First-principles data

hydroxylated monoclinic HfO2(-111), with 2.3 terminal OH, 2.3 bridging OH and 2.3 H2O per nm², surface Hf atom (bonded to 6 O, and to N of the adsorbate; 1.9 Å below the adsorbate-free surface's top heavy atom) beside the adsorbed product of the step O-H* + Zr(NMe2)4 → O-Zr(NMe2)3* + HNMe2, coverage 0.76 per nm² by r2SCAN ΔSCF on r2SCAN+rVV10 geometries (remark: its lab check passed, but had no case like this; the product may have lower forms; less sure for a transition metal in a compound) -> binding energy offset of the hafnium 4f7/2 photoemission peak from the substrate's own peak 0.27 eV, Hf 4f7/2 XPS shift due to initial-state effects, measured from the substrate's own peak 0.30 eV, ΔBE_final(Hf 4f7/2) vs. substrate peak -0.03 eV